DFT results

At the r²SCAN+D3(BJ) level, Hf3ZrS8 (C2/m) shows a unit-cell parameter a of 24.30 angstrom, a b of 3.641 angstrom, a cell parameter along the c axis of 6.303 angstrom and an angle β between the conventional lattice vectors a and c of 105.0 °. At the r2SCAN level, a Zr substitutional on Hf (next to 12 Al, 1 Hf and 3 Ti) in Hf3TiAl8 (R3m) (1 in every 12 substituted) shows a unit-cell parameter a of 5.228 angstrom, a cell parameter along the c axis of 25.61 angstrom, an average distance from the impurity site to the 16 nearest atoms of 3.102 angstrom and a relative variation of the volume per atom of 0.178 %. According to PBEsol, CmCl3 (P63/m) has a unit-cell parameter a of 7.340 angstrom, a cell parameter along the c axis of 4.121 angstrom, a theoretical density of 6.103 g/cc, a nearest-neighbor distance averaged over all atoms of 2.826 angstrom and a shortest interatomic distance of 2.826 angstrom. According to r2SCAN, Ag2InGaTe4 (I-42m) has a unit-cell parameter a of 6.294 angstrom and a cell parameter along the c axis of 13.06 angstrom. According to r2SCAN, Ti8AlS9 (R3m) (closely spaced dopants) has a unit-cell parameter a of 9.815 angstrom, a cell parameter along the c axis of 19.29 angstrom and a closest separation of the Al atom pair of 3.200 angstrom. According to PBEsol, Hf2CrIn (P4/mmm) has a unit-cell parameter a of 3.258 angstrom, a cell parameter along the c axis of 6.981 angstrom, a theoretical density of 11.74 g/cc, a nearest-neighbor distance averaged over all atoms of 2.819 angstrom and a shortest interatomic distance of 2.740 angstrom. At the r²SCAN+D3(BJ) level, Mo2VSe5Te (Cm) shows a unit-cell parameter a of 16.24 angstrom, a b of 3.347 angstrom, a cell parameter along the c axis of 7.651 angstrom, a theoretical density of 6.633 g/cc, a nearest-neighbor distance averaged over all atoms of 2.523 angstrom and an angle β between the conventional lattice vectors a and c of 112.9 °. At the r²SCAN+D3(BJ) level, Hf3TiSSe7 (P3m1) shows a unit-cell parameter a of 3.691 angstrom and a cell parameter along the c axis of 24.47 angstrom. According to r2SCAN, a Lu substitutional on Sc in La2ScAlO6 (P21/c) (1 in every 4 substituted) has a unit-cell parameter a of 5.575 angstrom, a b of 5.581 angstrom, a cell parameter along the c axis of 9.634 angstrom, an average distance from the impurity site to the 6 nearest atoms of 2.157 angstrom and a relative variation of the volume per atom of 1.479 %. According to r2SCAN, a Sn substitutional on In in Ag5In (R3m) (1 in every 4 substituted) has a unit-cell parameter a of 3.003 angstrom, a cell parameter along the c axis of 42.55 angstrom, an average distance from the impurity site to the 12 nearest atoms of 3.022 angstrom and a relative variation of the volume per atom of 0.725 %. At the r2SCAN level, Ca2Ni12P7 (P-6) shows a unit-cell parameter a of 9.007 angstrom and a cell parameter along the c axis of 3.652 angstrom. At the PBEsol level, CeNiSb2 (P4/nmm) shows a unit-cell parameter a of 4.331 angstrom, a cell parameter along the c axis of 9.350 angstrom, a theoretical density of 8.376 g/cc, a nearest-neighbor distance averaged over all atoms of 2.813 angstrom and a shortest interatomic distance of 2.554 angstrom. According to r2SCAN, MoMnFeAl (F-43m) has a unit-cell parameter a of 5.816 angstrom. According to r2SCAN, Ba2ZrMoO6 (I4/mmm) has a unit-cell parameter a of 5.847 angstrom and a cell parameter along the c axis of 8.268 angstrom. At the r2SCAN level, Zn substituting for Li in Li3LaNb4O12 (Im-3) (1 in 6) shows a unit-cell parameter a of 7.684 angstrom, an average distance from the impurity site to the 4 nearest atoms of 2.051 angstrom and a relative variation of the volume per atom of 0.259 %. According to r²SCAN+D3(BJ), an As substitutional on Te (site 2 of 2) in Mo2SSe2Te (Cm) (1 in every 4 substituted) has a unit-cell parameter a of 26.51 angstrom, a b of 3.320 angstrom, a cell parameter along the c axis of 5.749 angstrom, an average distance from the impurity site to the 3 nearest atoms of 2.529 angstrom and a relative variation of the volume per atom of -2.803 %.